TaNbP2 [P4/mmm] / r2SCAN / V/N 16.1 A^3/atom
ordered AlTe0.5Se0.5 [R3m, No. 160] / PBE+D3 / V/N 28.6 A^3/atom
ZnAgLuP2 [P3m1, No. 156], +1% uniaxial strain parallel to [0001] / HSE06@PBE / calculated direct band gap 1.528 eV
Bi2Se [P-3m1, No. 164], under biaxial strain of +1% in the (0001) plane, other dimensions fixed / r2SCAN+D3(BJ) / mean nearest-neighbour distance 3.011 Å / shortest Bi–neighbor distance in the first coordination shell 2.946 Å / distance from Bi to its farthest first-shell neighbor 3.459 Å
Al8Co4Ti [I4/mmm, No. 139] / SevenNet-0 (machine-learned potential) / arithmetic mean of the Voigt and Reuss shear moduli 51.71 GPa / E_Hill 137.2 GPa / single-crystal elastic constant C11 237.1 GPa / single-crystal elastic constant C12 99.70 GPa / single-crystal elastic constant C13 79.91 GPa / single-crystal elastic constant C33 200.4 GPa
AlInPd [F-43m, No. 216] / PBEsol / V/N 19.3 A^3/atom
InGaN2 [P3m1] / PW91 / V/N 14.0 A^3/atom
SnZnO3 [P2/c, No. 13], under biaxial strain of -3% in the (001) plane, other dimensions fixed / MACE-MPA-0+D3(BJ) (machine-learned potential) / strain energy 23.03 meV/atom / half-trace of the in-plane stress tensor (compression negative) -11.58 GPa